First-principles data

crystal; space group; case; method; remark; result
ordered CdS0.25Se0.25Te0.5; No. 6; at 1 GPa; PBE; doubtful; m_h* (harmonic average over directions) 0.454 m_0
ordered Cd0.375Hg0.375Zn0.25Se; No. 35; +0.8% biaxial strain in the (001) plane; r2SCAN; -; volume per atom 27.5 Å3/atom
ordered ZnGa0.5Al1.5O4; No. 8; -; SCAN; doubtful; m_h* (harmonic average over directions) 1.560 m_0
CuPt-ordered Ga0.5Al0.5As; -; -; HSE06@PBE; -; calculated band gap E_g 1.37 eV
ordered GeS0.25Se0.75; No. 123; -; PBEsol; -; volume per atom 20.9 Å3/atom
Ba2Hf2O5S; No. 139; -; SevenNet-0 (machine-learned potential); without LO-TO splitting; highest optical phonon frequency at Γ 692 cm⁻¹
S4Se2Sn3; -; two-dimensional structure, on the lattice of Mo3S4Se2; PBEsol; doubtful; work function φ 5.12 eV
Nb2NiRuSi2; No. 166; -; PBEsol; -; formation energy -0.15 eV/atom
GaO3Y; No. 167; -; SevenNet-l3i5 (machine-learned potential); -; volume per atom 11.4 Å3/atom
ordered GaP0.2Sb0.8; No. 123; at 6 GPa; PBEsol; -; calculated band gap E_g 0.00 eV
As3Ga2In; No. 44; +1% biaxial strain in the (010) plane; r2SCAN; without LO-TO splitting; highest optical phonon frequency at Γ 257 cm⁻¹
cubic O3PbTi; -; started as Pm-3m; HSE06; -; calculated band gap E_g 2.71 eV